Calculated properties

[r²SCAN+rVV10] parallel bilayer of MoS2 with its upper layer shifted 5/12 of the cell's long diagonal from AbA AbA stacking, sites lettered from the bottom, anions in capitals, AbA BcB is at 1/3 (remark: not checked against measurements): energy relative to AbA BcB stacking = 8.28 meV per unit cell, interlayer spacing between the facing atomic planes = 3.165 Å, electrostatic potential step (vacuum above minus below) = -35.2 mV